Computed values

reaction Ru(dmbd)(CO)3* → Ru(dmbd)(CO)2* + CO* on Al-terminated RuAl(100) precovered with 6.2 CH3 per nm², 1.61 nm² cell, dmbd: 2,3-dimethylbutadiene
functional: harmonic transition-state theory on r2SCAN+rVV10//rev-vdW-DF2
remark: the same calculation in rev-vdW-DF2 missed its lab check on clean surfaces' barriers; the barrier may be too high, as the path starts above the reactants' lowest state; a lower path may have been missed; DFT didn't follow the whole path; may be too fast, as any rise to the separated fragments isn't counted
log₁₀ of the forward rate constant k_f (s⁻¹) at 200 °C: -1.9
log₁₀ of the forward rate constant k_f (s⁻¹) at 300 °C: 0.4
log₁₀ of the forward rate constant k_f (s⁻¹) at 400 °C: 2.0
log10 of the reactive uptake coefficient at 300 °C, excluding site blocking by the layer: -10.9

hexagonal germanium dioxide, H at an interstitial site paired with F replacing O, charge 0, atom: F with 1 Ge at 1.75 Å, part of the defect
functional: r2SCAN ΔSCF
remark: such values missed their lab check, which had only other elements
F 1s XPS chemical shift vs. F on the O site (q = +1): -2.83 eV
initial-state contribution to the F 1s core-level shift relative to substitutional F on the O site in charge state +1: -2.90 eV
final-state relaxation contribution to the F 1s BE shift (reference: F on the O sublattice at charge +1): 0.07 eV

an interstitial N2 molecule in amorphous In-Zn oxide (In:Zn = 5:1), mean over sites beside voids
functional: HISS
remark: a learned potential made the glass; not checked against measurements; a lower hop is often missed; one hop doesn't show how mobile it is
lowest single-hop diffusion barrier for N2 (q = 0): 1.76 eV

hydroxylated wurtzite-phase ZnO(10-10) carrying 3.0 terminal and 3.0 bridging OH with 3.0 co-adsorbed H2O per nm², O atom (in C2H3O2; bonded to C, and to Zn of the surface) of reacted acetic acid (split into C2H3O2 (on Zn) and H (on O)), coverage = 0.75/nm2
functional: HSE06 ΔSCF on r2SCAN+rVV10 geometries
remark: not checked against measurements; other products may be lower
chemical shift ΔE_b of the oxygen 1s binding energy relative to oxygen bonded to carbon in AcOH vapour: -1.89 eV

m-zirconia, La replacing Zr paired with Ga replacing Zr, charge -1, spin 1/2, about C1 symmetry, nucleus: O with 1 O at 2.12 Å and 3 Zr at 2.14 to 2.18 Å, with the most spin
functional: r2SCAN on HSE06 geometries
remark: this charge is never the stable one; in a test radical the isotropic part was over 25% off the all-electron value
¹⁷O A_iso: -95.0 MHz
A_dip(¹⁷O) (A∥ = A_iso + 2A_dip): -79.3 MHz

α-cristobalite SiO2(101) surface with 4.9 single silanol groups per nm², band of the symmetric Ga-C stretch of CH3 bonded to Ga (mixed with the Ga-O stretch of O bonded to Ga and Si; motion of the slab's own bonds; 2 modes per cell) at the reacting site after the step O-H* + GaMe3 → O-GaMe2* + CH4, simulation cell of 1.6 nm²
functional: rev-vdW-DF2
remark: the product may have lower forms
average bond length for the stretching mode: 1.956 Å

diffusion of the B interstitial or interstitialcy along the Σ5 (310)[001] symmetric tilt grain boundary in diamond-cubic Si, charge +1
functional: r2SCAN meta-GGA
remark: not checked against measurements; no finite-size charge correction
migration activation energy E_a,m parallel to [001]: 0.86 eV
migration activation energy E_a,m parallel to [1-30]: 0.81 eV
minimum migration barrier over directions, relative to the bulk value: 0.07 eV

zinc-blende ZnS, vanadium replacing Zn, lowest-energy structure taken separately for each charge
functional: HSE06 hybrid DFT
remark: not checked against measurements
triply degenerate eigenvalue of the elastic dipole tensor (q = +1, E_F = E_v, > 0 for dilatation of the crystal): 2.4 eV